{"compound": "CaNi2Zn2", "space_group": "I4/mmm", "method": "r2SCAN", "mean density of states in a window of roughly ±0.2 eV centred on E_F [states/eV per atom]": 0.449}
{"compound": "NiGe2 (nickel digermanide)", "space_group": "Pnnm", "system": "using the PtGe2 cell parameters", "method": "PBEsol", "mean density of states in a window of roughly ±0.2 eV centred on E_F [states/eV per atom]": 0.497, "isotropically averaged Drude plasma energy [eV]": 5.387, "mean ρ_0 × λ over crystal directions [10⁻¹⁶ Ω m²]": 11.11}
{"compound": "VFeRhPt", "space_group": "Pmmm", "system": "+0.5% uniaxial strain along [001]", "method": "r2SCAN", "remark": "doubtful", "mean density of states in a window of roughly ±0.2 eV centred on E_F [states/eV per atom]": 0.505, "average Fermi velocity [10⁵ m/s]": 3.930, "electron spin polarization in an energy window around E_F [%]": -75.39, "largest atomic spin magnetic moment [Bohr magnetons]": 3.152, "strain-induced change in total energy [meV/atom]": 0.244, "axial stress under uniaxial loading (tensile positive) [GPa]": 1.032}
{"compound": "Ni5Al3", "space_group": "Cmmm", "method": "r2SCAN+rVV10", "mean density of states in a window of roughly ±0.2 eV centred on E_F [states/eV per atom]": 0.468}
{"compound": "CaPtAl2", "space_group": "R3m", "system": "using the BaPtAl2 cell parameters", "method": "HSEsol", "mean density of states in a window of roughly ±0.2 eV centred on E_F [states/eV per atom]": 0.398, "average Fermi velocity [10⁵ m/s]": 7.591}
{"compound": "Ti4IrZn", "space_group": "P4/mmm", "method": "MS0", "mean density of states in a window of roughly ±0.2 eV centred on E_F [states/eV per atom]": 0.547}
{"compound": "FePtCu2", "space_group": "P4mm", "method": "PBEsol", "mean density of states in a window of roughly ±0.2 eV centred on E_F [states/eV per atom]": 0.610, "average Fermi velocity [10⁵ m/s]": 4.497, "electron spin polarization in an energy window around E_F [%]": -39.03, "Voigt–Reuss–Hill shear modulus [GPa]": 79.46, "Hill Young's modulus E_H [GPa]": 209.6, "second-order elastic constant C11 [GPa]": 322.3}
{"compound": "SrCa2Ag", "space_group": "P4mm", "method": "HSE06", "mean density of states in a window of roughly ±0.2 eV centred on E_F [states/eV per atom]": 0.828, "average Fermi velocity [10⁵ m/s]": 3.965}
{"compound": "La2Au2SbP", "space_group": "P3m1", "method": "revTPSS", "mean density of states in a window of roughly ±0.2 eV centred on E_F [states/eV per atom]": 0.429}
{"compound": "LiBaTlSb2", "space_group": "I-4m2", "method": "WC", "mean density of states in a window of roughly ±0.2 eV centred on E_F [states/eV per atom]": 0.177}
{"compound": "TiAg2In", "space_group": "P2/m", "method": "r2SCAN", "mean density of states in a window of roughly ±0.2 eV centred on E_F [states/eV per atom]": 0.640, "average Fermi velocity [10⁵ m/s]": 3.527, "isotropically averaged Drude plasma energy [eV]": 4.103, "mean ρ_0 × λ over crystal directions [10⁻¹⁶ Ω m²]": 13.88}
{"compound": "LuSc2N", "space_group": "R-3m", "method": "r2SCAN", "mean density of states in a window of roughly ±0.2 eV centred on E_F [states/eV per atom]": 1.234, "average Fermi velocity [10⁵ m/s]": 1.716, "isotropically averaged Drude plasma energy [eV]": 2.856, "ω_p (basal plane) [eV]": 2.679, "c-axis Drude plasma frequency [eV]": 3.181, "mean ρ_0 × λ over crystal directions [10⁻¹⁶ Ω m²]": 13.28}
{"compound": "MgHf3N4", "space_group": "Pm-3m", "method": "vdW-DF3-opt1", "mean density of states in a window of roughly ±0.2 eV centred on E_F [states/eV per atom]": 0.150}
{"compound": "La2PdCuGe2", "space_group": "P-6m2", "system": "using the La2NiCuGe2 cell parameters", "method": "HISS+SOC", "mean density of states in a window of roughly ±0.2 eV centred on E_F [states/eV per atom]": 0.269}
{"compound": "Au2AgAl", "space_group": "P4/mmm", "system": "on the lattice of Au2AgZn", "method": "HSE12s", "mean density of states in a window of roughly ±0.2 eV centred on E_F [states/eV per atom]": 0.217, "average Fermi velocity [10⁵ m/s]": 12.37}
{"compound": "fluorite-type LuH2", "space_group": "Fm-3m", "system": "+1.5% shear strain between [001] and [110]", "method": "PBEsol", "mean density of states in a window of roughly ±0.2 eV centred on E_F [states/eV per atom]": 0.192, "average Fermi velocity [10⁵ m/s]": 7.198, "isotropically averaged Drude plasma energy [eV]": 5.130, "mean ρ_0 × λ over crystal directions [10⁻¹⁶ Ω m²]": 13.75, "strain-induced change in total energy [meV/atom]": 0.560, "τ [GPa]": 1.186}
{"compound": "V5Ge", "space_group": "Cmmm", "system": "using the V5Sn cell parameters", "method": "PBEsol", "mean density of states in a window of roughly ±0.2 eV centred on E_F [states/eV per atom]": 0.987}
{"compound": "Hf2S3Te", "space_group": "Pm", "method": "BEEF-vdW", "mean density of states in a window of roughly ±0.2 eV centred on E_F [states/eV per atom]": 0.067}
{"compound": "CuGeAsTe", "space_group": "R3m", "method": "HSE06", "mean density of states in a window of roughly ±0.2 eV centred on E_F [states/eV per atom]": 0.175, "average Fermi velocity [10⁵ m/s]": 4.593}
{"compound": "PtNiGe2Si2", "space_group": "R-3m", "system": "ε_[0001] = +1.2%, uniaxial", "method": "PBEsol", "mean density of states in a window of roughly ±0.2 eV centred on E_F [states/eV per atom]": 0.341, "strain-induced change in total energy [meV/atom]": 0.450, "axial stress under uniaxial loading (tensile positive) [GPa]": 0.628}
{"compound": "CaTi2Ir3", "space_group": "P4/mmm", "method": "PBEsol", "mean density of states in a window of roughly ±0.2 eV centred on E_F [states/eV per atom]": 0.536, "Voigt–Reuss–Hill shear modulus [GPa]": 76.76, "Hill Young's modulus E_H [GPa]": 198.2, "second-order elastic constant C11 [GPa]": 280.9, "second-order elastic constant C12 [GPa]": 79.90, "second-order elastic constant C13 [GPa]": 106.3}
{"compound": "Ba2Al4Si3As", "space_group": "P-4m2", "method": "r2SCAN", "mean density of states in a window of roughly ±0.2 eV centred on E_F [states/eV per atom]": 0.297}
{"compound": "HfTi2Re", "space_group": "Immm", "method": "LDA", "mean density of states in a window of roughly ±0.2 eV centred on E_F [states/eV per atom]": 1.070, "average Fermi velocity [10⁵ m/s]": 2.808}
{"compound": "AgCuBr6", "space_group": "R-3", "method": "r2SCAN", "mean density of states in a window of roughly ±0.2 eV centred on E_F [states/eV per atom]": 1.013}